First-principles data

SrSnSe3 (Pm-3m, no. 221); LAK; theoretical energy gap: 0.00 eV
As2S3 (P-1), +2% biaxial strain in the (001) plane; PBE0; theoretical energy gap: 3.55 eV; vs experiment: unstrained As2S3 (amorphous): optical gap 2.4 eV (298 K, Tauc gap, approximate, optical absorption)
C16H28CuN2O2 (C2/c, no. 15); HSE06+D3; theoretical energy gap: 2.85 eV
Ti4RuZn (P4/mmm, no. 123); GGA-PBEsol; theoretical energy gap: 0.00 eV
ordered Cd0.8Hg0.2Se (I4/mmm, no. 139); GAM; theoretical energy gap: 0.00 eV
BeMg2Te3 (Cmc21, no. 36); LDA (VWN); theoretical energy gap: 2.46 eV
ZnSnN2 (R3m); PBEsol+D3(BJ); theoretical energy gap: 0.00 eV
TiTe (I41md, no. 109); GGA-PBEsol; theoretical energy gap: 0.00 eV
Fe2PdAl2B2 (Cmmm, no. 65); HSE; theoretical energy gap: 0.00 eV
MgY2Se4 (Fmm2); HSE (remark: doubtful: a label or description may not fit the structure that was computed); theoretical energy gap: 0.40 eV
ZrTaSnS6 (Cm), -1% biaxial strain in the (001) plane; TM; theoretical energy gap: 0.00 eV
CdCN2 (R-3m, no. 166); LDA; theoretical energy gap: 2.15 eV